DFT (PBEsol) predicts that Ca4As2S [P3m1, #156] has a lowest zone-center optical phonon frequency (negative if imaginary) of -65.46 cm⁻¹.